Computed values

crystal	space group	system	functional	net magnetization [Bohr magnetons per atom]
C4H12CuN2O4	P2_1/c	at 0.5 GPa	rVV10	0.04